We ran rev-vdW-DF2 on dissociation of adsorbed SiH2I2 into adsorbed SiHI2 and adsorbed H on Ni-terminated δ-Ni2Si(100), axes ordered b < a < c, at a PF3 precoverage of 2.9 nm⁻² (1.05 nm² of surface per periodic cell) (remark: this method missed its lab check on clean surfaces' barriers; the layer rearranges into a higher form than its reference, and a lower one may exist) and found that its E_TS − E(separately adsorbed products) is 0.35 eV, its E_TS relative to the gas-phase reactant is -2.17 eV and its transition-state energy relative to that on the clean surface, both referenced to the gas phase is 0.29 eV.
We ran r2SCAN-D4//ωB97X-D3(BJ) on the gas-phase dissociative electron attachment e⁻ + ScCl2(OSiMe3) → ScCl(OSiMe3) + Cl⁻ (remark: not checked against measurements) and found that its thermochemical threshold E_th(0 K) is 1.73 eV.
When an ordered monolayer of the thiol C6HF5S (R-SH → RS* + H*, R = pentafluorophenyl, H* on a surface anion) on bare (001)-oriented monoclinic WO3 surface (grafting density 1.84 molecules/nm², 1 per simulation cell) is calculated with rev-vdW-DF2 (remark: not checked against measurements; protons moved, so the layer isn't quite the equation's product), the energy change per molecule on reaction of the gas with the uncoated surface (negative if energy is released) is -0.91 eV and the area-normalized reaction energy with respect to the uncoated substrate and the vapor (negative values favorable) is -1.7 eV/nm².
We ran r2SCAN+rVV10 + harmonic transition-state theory on rescaled rev-vdW-DF2 geometries and vibrations on outward diffusion of C at the Ru(10-11) surface (1.5 C atoms/nm², from its most stable site up to 2.15 Å deep to that on the surface) (remark: the same calculation in rev-vdW-DF2 missed its lab check) and found that its log₁₀(k/s⁻¹) at 200 °C is 13.0, its log₁₀(k/s⁻¹) at 300 °C is 13.1 and its log₁₀(k/s⁻¹) at 400 °C is 13.1.
When layered hexagonal (held flat) Al0.67Sc0.33N with Ca on 4.17% of the cation sites and Ti on 4.17% of the cation sites (stress-free, one quasi-random Al28Sc16Ti2Ca2N48 cell) is calculated with GGA-PBEsol (remark: not checked against measurements), the unit-cell dimension a is 3.474 Å and the lattice parameter c is 4.290 Å.
We ran harmonic transition-state theory on rev-vdW-DF2 on the surface step Ni(PF3)4(ads) → Ni(PF3)3(ads) + PF3(ads) on Ni/Si-terminated NiSi(111) with a preadsorbed PF3 coverage of 1.9 nm⁻² (1.54 nm² of surface per periodic cell) (remark: this method missed its lab check on clean surfaces' barriers; may be too fast, as any rise to the separated fragments isn't counted) and found that its base-10 logarithm of the forward reaction rate constant in s⁻¹ at 200 °C is 0.6, its base-10 logarithm of the forward reaction rate constant in s⁻¹ at 300 °C is 2.5, its base-10 logarithm of the forward reaction rate constant in s⁻¹ at 400 °C is 3.8 and its log10 of the reactive sticking probability at 300 °C, assuming no blocking by the layer is -9.2.
When a carbon-on-oxygen substitution (C_O) in ordered Hf0.5Zr0.5O2 in Pc, no. 7 (polar orthorhombic phase, Hf and Zr in alternate (001) planes, charge +3, at a 4-fold site of O, C1 symmetry, local vibrational mode: the 2nd highest of 2, an asymmetric O-C-O stretch) is calculated with HSE06 at r2SCAN's lattice (remark: its lab check passed, but had no case like this), the wave number within the harmonic approximation is 1053 cm-1.
We ran r2SCAN on r2SCAN+rVV10 geometries on a C atom (in C5HF6O2; bonded to 3 F and C; one of 2 alike) of reacted hexafluoroacetylacetone (enol) (split into C5HF6O2 (on Zn) and H (on O)) on hydroxylated wurtzite ZnO(10-10) with 3.0 terminal OH, 3.0 bridging OH and 3.0 H2O per nm² (θ = 0.75 nm⁻²) (remark: other products may be lower) and found that its Bader charge on C in the ground state is 1.83 e, its QTAIM charge of C in the presence of the core hole, including the hole's charge is 0.90 e and its increase in the adsorbate's Bader electron population with the core hole (an overestimate of the charge transfer) is 0.10.